Computed values

| Formula | Space group | Case | Method | Result |
|---|---|---|---|---|
| Cu2O | Pn-3m | -0.75% uniaxial strain along [001] | PBE | E_strain 0.093 meV/atom; σ (uniaxial, tension positive) -0.179 GPa |
| CaZrO₃ (calcium zirconate) | Cm, no. 8 | -2.4% biaxial strain in the (010) plane | r2SCAN | E_strain 10.38 meV/atom; ⟨σ∥⟩ (tension positive) -5.633 GPa |
| MoSeTe | - | two-dimensional structure, +3.6% biaxial strain in its plane | CHGNet 0.3.0 (machine-learned potential) | E_strain 15.90 meV/atom; mean in-plane stress (σxx + σyy)/2 (negative in compression) 1.816 N/m |
| cadmium mercury telluride (Cd₂HgTe₃) | I4̄m2, no. 119 | -1.6% biaxial strain in the (001) plane | r2SCAN | E_strain 2.462 meV/atom; ⟨σ∥⟩ (tension positive) -0.659 GPa |